First-principles data

At the HSE06@PBE level, an ultrathin sheet of In2SeS (remark: doubtful) shows a VBM depth below vacuum of 6.8 eV. At the LDA level, an ultrathin sheet of Mo2S3Se (remark: doubtful) shows a VBM depth below vacuum of 6.2 eV. At the HSE06@PBE level, an ultrathin sheet of Bi2Se2Te (under an in-plane biaxial strain of +1.6%) shows a VBM depth below vacuum of 6.2 eV. At the PW91 level, an ultrathin sheet of Sb2Te3 shows a VBM depth below vacuum of 5.1 eV. According to PBEsol, an ultrathin sheet of NaSbSeTe (uniaxial strain εxx = -1.2%, x ∥ shortest lattice vector) has a VBM depth below vacuum of 4.6 eV. According to PBEsol, an ultrathin sheet of Li3AlGa2S6 has a VBM depth below vacuum of 7.0 eV. According to RPBE+D3(BJ), an ultrathin sheet of Sn3MgO4 (under an in-plane biaxial strain of +1.5%) (remark: doubtful) has a VBM depth below vacuum of 4.5 eV. At the LDA level, an ultrathin sheet of AgCrP2Se6 (uniaxial strain of +2.4% in the sheet plane, transverse to the shortest primitive vector) shows a VBM depth below vacuum of 5.5 eV.